DFT results

Task: estimate the r²SCAN molecular dynamics result for one impact of a neutral 15 eV Ar atom on bare Si(100), with buckled dimers (p(2×2)) (incident along the normal, aimed at a point 0.1 Å from the highest Si atom, on a line that passes 0.10 Å from Si at the top and 1.82 Å from Si 1.4 Å below the top, slab at 0 K, depths below the host's highest atom, negative above it) (remark: one trajectory, not a mean).
Answer: potential energy gain after 1.3 fs 0.01 eV, potential energy gain after 8.9 fs 0.18 eV, potential energy gain after 16.7 fs 1.03 eV, potential energy gain after 24.9 fs 3.13 eV, potential energy gain after 32.5 fs 5.77 eV and potential energy gain after 36.9 fs 4.81 eV